DFT results

Si [Fd3̄m], interstitial Ag at the 90° Shockley partial, Burgers vector 1/6⟨112⟩, line along ⟨110⟩, glide plane (111), core structure: glide set, with the single-period reconstruction, one defect per 15.4 Å of line; r2SCAN; distance between silver and its closest atom in the bulk, charge +1 2.50 angstrom; Löwdin charge of Ag in the bulk, charge state +1 0.88 e